Calculations on AsS2Sc3 (P-3m1) with r²SCAN yield a bulk modulus B of 99 GPa. With r2SCAN+rVV10, we obtain for double perovskite La2MgO6Zr a bulk modulus B of 153 GPa. When CaO3Si (perovskite, Pm-3m) is measured, the bulk modulus is 232 GPa (X-ray diffraction compression). With r²SCAN, we obtain for CaO3Si (P21/c) a bulk modulus B of 99 GPa. Calculations on Nb2InB (P63/mmc) with r²SCAN yield a bulk modulus B of 153 GPa. Calculations on Mn4FeGa (Amm2) with r²SCAN yield a bulk modulus B of 93 GPa. With r2SCAN+rVV10, we obtain for TlPdF6 (P-1) a bulk modulus B of 43 GPa. Calculations on mu-Co7Ta6 with r²SCAN yield a bulk modulus B of 211 GPa. Calculations on O5STe (P-1) with r²SCAN yield a bulk modulus B of 40 GPa.